1. AuBO3 (space group R-3): HSE06 calculated smallest direct gap 2.20 eV
2. Bi2CuFeO6 (space group R3), neutral Va_O, O-rich limit: r2SCAN+U defect formation enthalpy ΔHf 1.34 eV
3. (110)-oriented Heusler PbPd2Sc surface: r2SCAN+rVV10 vacuum work function 4.11 eV
4. KLiSi2O5 (space group P21): an estimate of Eu²⁺'s light (r2SCAN+U ΔSCF and a learned potential's force constants) estimated Stokes shift of the Eu²⁺ emission 0.38 eV, estimated spectral width of the luminescence band of divalent europium at 300 K 244 meV
5. Ga7V3Zn2 (space group P4/mmm): r²SCAN (remark: the magnetic order is undecided) highest magnetic moment on any atom 0.49 μB, saturation magnetisation μ_0M_s 0.03 T, abs((N_↑ − N_↓)/(N_↑ + N_↓)) at EF 25 %, energy change from FM to the most stable non-FM ordering 1 meV per magnetic atom
6. 10^17 cm⁻³ Be-doped GaP from growth at 1000 °C and anion share 0.65: VASP (PBEsol with hybrid band edges) log₁₀ of the free-hole density nh in cm⁻³ 16.98, acceptor level above the valence band maximum 0.0392 eV, solute supersaturation Δμ -1.16 eV
7. GeTeU (space group P21/m): r²SCAN ΔHf -0.73 eV/atom
8. (101)-oriented BaPt2RaSi2 surface (space group P21): r²SCAN surface energy σ 0.83 J/m²
9. (100)-oriented F2GeO surface (space group P21/c): r2SCAN+rVV10 surface energy σ 0.16 J/m²
10. Mo2SbSe2 (space group P21/m): r²SCAN total magnetic moment per atom 0.00 Bohr magnetons per atom
11. As12ScTi10 (space group P3m1): r²SCAN ΔHf -1.02 eV/atom
12. BaHNaTe (space group P-6m2): HSE06 calculated energy band gap 2.51 eV
13. Li2S3Sn (space group C2/c): DD-RSH-CAM with spin-orbit coupling calculated smallest vertical gap relative to the band gap Eg, both from DD-RSH-CAM 0.03 eV
14. Ge in Si(001) at +1.5% strain under Cl at Δμ = −0.04 eV: r²SCAN γ_surf 0.417 J/m², distance from a phase boundary 0.97 eV, segregation energy E_seg -0.0355 eV
15. AlLiO2 (space group P63mc): G₀W₀@r2SCAN lowest direct QP gap from one-shot GW starting from r2SCAN 10.10 eV, Eg,dir − Eg (G0W0 on r2SCAN) 0.00 eV
16. strained Ir/Ni1/Co3/Cu1/Ag1 stack (ε = −1.5%): spin-polarised PBEsol φ 4.65 eV
17. Cu4S4Zr (space group P-42m): HSE06+D3 atomic volume 18.4 Å^3/atom
18. Cd-MOF-74 with Mg substituted at 3 of the six metal sites and H on the linker rings: our DFT code (rVV10) PH3 binding energy 72.2 kJ/mol, CO2 binding energy 51.0 kJ/mol, maximum diameter of a sphere that can diffuse through 11 Å
19. Hf2ReCu (space group Fm-3m), (110) surface: r2SCAN+rVV10 surface energy σ 2.44 J/m²
20. AsClF4 (space group Imm2): r2SCAN+rVV10 total magnetic moment per atom 0.00 Bohr magnetons per atom
21. 10^18.2 cm⁻³ As-doped ZnTe from growth at 720 °C and anion share 0.2: VASP (PBEsol with hybrid band edges) log₁₀ of the free-hole density nh in cm⁻³ 18.02, acceptor level above the valence band maximum 0.0495 eV, solute supersaturation Δμ -0.304 eV
22. BNbNi (space group Cmcm): r²SCAN total magnetic moment per atom 0.00 Bohr magnetons per atom
23. H|Si2Ge1|H at +0.4% strain with 12×10¹² electrons per cm²: our DFT code (LDA, charged gate) Stark-effect gap shift ΔEg -83 meV, gate-stack CET 1.68 nm
24. Ag2S4SnZn (space group I-4): the study of doping limits (r2SCAN+rVV10, against HSE06's band edges) p-type Fermi level limit above Ev 0.18 eV, n-type Fermi-level pinning position below the conduction band edge 0.26 eV